(001) TeSeO surface [P2$_{1}$/m], top layer Se, then Te, from the bulk band edges; r²SCAN+rVV10; ionization potential: 6.03 eV
SbAs3Se6 [P21/m], (10-1) surface, ending in Se over As, Se and As, from the bulk band edges; r²SCAN+rVV10; ionization potential: 5.17 eV